Within a fit to the RPA's screening (on r2SCAN's bands), Sr2Ag2SeSF2 (Pmma) is found to have an inverse range of the screening of 1.33 Å⁻¹. Ca7BeZn16Sb16 (P3m1) was studied in HSEsol, where its volume equals 24.8 Å³ per atom. ordered CdTe0.125S1.875 (R3) was studied in r2SCAN+rVV10, where its calculated band gap equals 1.34 eV. Zr9Pb2C8 (P-3m1) was studied in r²SCAN, where its volume equals 15.2 Å³ per atom. Dy5Lu3Os2Al2 (F-43m) was studied in r²SCAN, where its mean energy of a set of vacancies equals 1.68 eV. Within r²SCAN, Cu at infinite dilution in dicobalt nitride (Co2N) (Pnnm) is found to have a heat of solution of Cu of 0.52 eV, a heat of solution of Cu at saturation of 0.52 eV, a change of volume by one atom of Cu of 1.6 Å³ and an excess of the heat at saturation over that from the element of 0.00 eV. ScVRu2 (Fm-3m) was studied in r²SCAN, where its mean energy of a set of vacancies equals 2.12 eV. lanthanum(III) tungstate (La2W3O12) (C2/c) was studied in DD-r2SCANH with spin-orbit coupling, where its excess of the least direct gap over the band gap by DD-r2SCANH equals 0.08 eV. Within r2SCAN+rVV10, the (001) surface of Ta2WMo2O14 (P1) is found to have a semilocal electron affinity of 6.13 eV and a semilocal ionisation energy of 9.04 eV. Within r2SCAN, with a whole hole, Sc4InN5 (I4/m) (element: N, hole: whole) is found to have a first inflection of the N K edge with a whole hole of 397.7 eV, a first peak of the N K edge with a whole hole of 398.8 eV, a cross-section at the first peak of the N K edge with a whole hole of 1.390 Mb and a tallest peak of the N K edge with a whole hole of 398.8 eV. Within r²SCAN, AgScTe2 (Fd-3m) is found to have a volume of 26.9 Å³ per atom. anti-Ruddlesden-Popper Ca4P2O was studied in r²SCAN, where its bulk modulus equals 67 GPa.